DFT results

Task: estimate the PBE+D3 result for an atomically thin sheet of InTe (parallel bilayer, Te-on-Te stacking).
Answer: calculated min. direct gap 1.247 eV

Task: estimate the HSE result for an atomically thin sheet of InSbSe2Te.
Answer: calculated min. direct gap 1.545 eV

Q: What does r²SCAN+rVV10 give for an atomically thin sheet of Bi2SSe2 (bilayer, 0° twist, Se atop S)?
A: The calculated min. direct gap is 0.748 eV.

Task: estimate the r²SCAN result for an atomically thin sheet of Ga2SeS (bilayer, 0° twist, Se atop Ga).
Answer: calculated min. direct gap 2.164 eV

Q: What does HSE06@PBE give for a sheet of WTe2 (two layers, parallel, Te over Te)?
A: The calculated min. direct gap is 1.517 eV.

Q: What does GGA-PBEsol give for a sheet of GeC?
A: The calculated min. direct gap is 2.053 eV.

Q: What does r²SCAN give for a sheet of ScBiSe2Te?
A: The calculated min. direct gap is 1.973 eV.

Task: estimate the LDA (VWN) result for a sheet of WSSe (two layers, parallel, Se over a hollow).
Answer: calculated min. direct gap 1.281 eV

Task: estimate the PBE0@PBE result for an atomically thin sheet of HfSSe (bilayer, 0° twist, S atop Se).
Answer: calculated min. direct gap 3.188 eV

Q: What does rSCAN give for a sheet of MoS2 (two layers, parallel, S over S)?
A: The calculated min. direct gap is 1.872 eV.

Q: What does HSE give for an atomically thin sheet of InGaS2 (bilayer, 0° twist, S atop In)?
A: The calculated min. direct gap is 2.433 eV.

Q: What does HSE06@PBE give for an atomically thin sheet of InGaSSe?
A: The calculated min. direct gap is 2.092 eV.

Task: estimate the HSEsol result for an atomically thin sheet of InGaSe2 (2L, θ = 180°, Se atop Se).
Answer: calculated min. direct gap 2.037 eV

Task: estimate the HSE06@PBE result for a sheet of GaSe (two layers, turned 180°, Se over a hollow).
Answer: calculated min. direct gap 2.235 eV

Q: What does LDA give for a sheet of GaTe (two layers, turned 180°, Te over Ga)?
A: The calculated min. direct gap is 1.202 eV.

Task: estimate the LDA result for an atomically thin sheet of InS (180°-twisted bilayer with S in the hollow position).
Answer: calculated min. direct gap 1.237 eV

Task: estimate the LDA result for an atomically thin sheet of PtSe2 (bilayer, parallel stacking, Se above subsurface Se) (remark: doubtful: the gap is so narrow that the bands may be crossed or inverted).
Answer: calculated min. direct gap 0.760 eV

Task: estimate the GGA-PBE result for an atomically thin sheet of MoSe2 (parallel bilayer, Se-on-Se stacking).
Answer: calculated min. direct gap 1.502 eV

Q: What does PBE+D3(BJ) give for an atomically thin sheet of PtSeTe?
A: The calculated min. direct gap is 1.282 eV.

Task: estimate the HSE03 result for an atomically thin sheet of SnZnSe2 (bilayer, 0° twist, Se atop Zn).
Answer: calculated min. direct gap 1.325 eV

Task: estimate the HSE06@PBE result for an atomically thin sheet of MoTe2 (remark: doubtful: the step to a band edge, which was taken from another method's bands, may not hold here).
Answer: calculated min. direct gap 1.650 eV

Q: What does PBE+D3(BJ) give for a sheet of SnS2 (two layers, parallel, S over a deeper S)?
A: The calculated min. direct gap is 1.751 eV.

Task: estimate the GGA-PBE result for an atomically thin sheet of Bi2SeTe2 (parallel bilayer, Te-on-Te stacking).
Answer: calculated min. direct gap 0.579 eV

Q: What does GGA-PBE give for a sheet of CdI2 (two layers, parallel, I over a deeper I)?
A: The calculated min. direct gap is 2.547 eV.

Task: estimate the r²SCAN+rVV10 result for an atomically thin sheet of ZrS2.
Answer: calculated min. direct gap 2.009 eV

Task: estimate the PBE+D3 result for an atomically thin sheet of BiSbTe3.
Answer: calculated min. direct gap 1.040 eV

Task: estimate the r²SCAN+D3(BJ) result for an atomically thin sheet of GaS (bilayer, one layer rotated by 180°, S directly above Ga).
Answer: calculated min. direct gap 2.666 eV

Task: estimate the HSE result for an atomically thin sheet of Sb2Se2Te.
Answer: calculated min. direct gap 1.354 eV

Q: What does HSE give for a sheet of Y2Te2Se?
A: The calculated min. direct gap is 2.154 eV.

Q: What does GGA-PBEsol give for an atomically thin sheet of WSTe (bilayer, 0° twist, S atop Te) (remark: doubtful: the gap is so narrow that the bands may be crossed or inverted)?
A: The calculated min. direct gap is 0.384 eV.

Q: What does rev-vdW-DF2 give for an atomically thin sheet of InGaSeTe (parallel-stacked bilayer with Se in the hollow position) (remark: doubtful: the gap is so narrow that the bands may be crossed or inverted)?
A: The calculated min. direct gap is 0.145 eV.

Q: What does HSE give for a sheet of Bi2Te3?
A: The calculated min. direct gap is 1.803 eV.